Task: estimate the HSE06 hybrid DFT result for CaNiAlSi2 (I-4m2).
Answer: formation energy -0.51 eV per atom

Task: estimate the vdW-DF3-opt2 result for ZrHfSn (P4/nmm) (remark: doubtful: it includes the strain energy of another functional's geometry).
Answer: formation energy -0.42 eV per atom

Task: estimate the HSE06 hybrid DFT result for Cs2NaLiZn2Se4 (C222).
Answer: formation energy -1.14 eV per atom

Q: What does DFT-LDA give for LaMnSi (P4/nmm) (remark: doubtful: it includes the strain energy of another functional's geometry)?
A: The formation energy is -0.45 eV per atom.

Task: estimate the rSCAN result for Fe2CoNiPd4P4 (I-42m) (remark: doubtful: it includes the strain energy of another functional's geometry).
Answer: formation energy -0.52 eV per atom

Q: What does DFT (PBEsol) give for La2W4SiGe3C2 (I4mm)?
A: The formation energy is -0.39 eV per atom.

Task: estimate the PET-OMat-S (machine-learned potential) result for Cu2HgPbSe4 (I-42m).
Answer: formation energy -0.21 eV per atom

Q: What does r2SCAN meta-GGA give for HfMn4Zn (F-43m) (remark: doubtful: a missing or small moment may come from starting with too little spin, or none)?
A: The formation energy is 0.22 eV per atom.

Q: What does RPA@r²SCAN give for Li2CuAs (F-43m)?
A: The formation energy is -0.57 eV per atom.

Task: estimate the r²SCAN+SOC result for ZrTa2C2 (Immm).
Answer: formation energy -0.82 eV per atom

Task: estimate the DFT-LDA result for InGaSb2 (P3m1).
Answer: formation energy -0.08 eV per atom

Task: estimate the vdW-DF-C09 result for CuPt3 (Pmmm).
Answer: formation energy -0.04 eV per atom

Task: estimate the HSE06 hybrid DFT result for NbW4 (I4/mmm) (remark: doubtful: it includes the strain energy of another functional's geometry).
Answer: formation energy -0.05 eV per atom

Q: What does DFT (PBEsol) give for HfTi2SnC4 (P3m1)?
A: The formation energy is 0.02 eV per atom.

Q: What does PBEsol+D3 give for LuAlO3 (Imma) (remark: doubtful: it includes the strain energy of another functional's geometry)?
A: The formation energy is -3.37 eV per atom.

Task: estimate the r2SCAN meta-GGA result for LaNiZnGa (R3m).
Answer: formation energy -0.46 eV per atom